product complex of the gas-phase protolysis MgCp2 + HI → MgCpI + CpH, total electron spin 0 | ωB97X-D3(BJ) | H–C separation for the bond created by the reaction: 1.10 Å | H–C Mayer BO (bond made in the reaction): 0.90
reactant complex (RC) of the protolysis Ga(C<sub>2</sub>H<sub>5</sub>)(NH<sub>2</sub>)<sub>2</sub>(g) + NH<sub>3</sub>(g) → Ga(NH<sub>2</sub>)<sub>3</sub>(g) + C<sub>2</sub>H<sub>6</sub>(g), total electron spin 0 | ωB97X-D3(BJ) | H–C separation for the bond created by the reaction: 3.28 Å | H–C Mayer BO (bond made in the reaction): 0.00
transition state of the gas-phase protolysis Al(CH3CH(CH3)O)(CH3)I + HI → Al(CH3CH(CH3)O)I2 + CH4, on the S = 0 spin surface | ωB97X-D3(BJ) | r(H–C) for the bond being formed: 1.67 Å | Mayer bond order of the forming H-C bond: 0.18
saddle point for the gas-phase Al(CH<sub>3</sub>)<sub>2</sub>F + HF → Al(CH<sub>3</sub>)F<sub>2</sub> + CH<sub>4</sub> protonolysis reaction, on the S = 0 spin surface | ωB97X-D3(BJ) | r(H–C) for the bond being formed: 1.63 Å | Mayer bond order of the forming H-C bond: 0.26